Calculations on a Si dopant on a Ga site (Si<sub>Ga</sub>) in Ga<sub>3</sub>Ru in P4<sub>2</sub>/mnm, tetragonal (Wyckoff position 8j (0.35, 0.35, 0.27)) with r²SCAN with HSE06 band edges (remark: further charges may be stable) yield a transition level above valence band (+1/0) of 0.79 eV and a transition level below conduction band (+1/0) of 0.01 eV.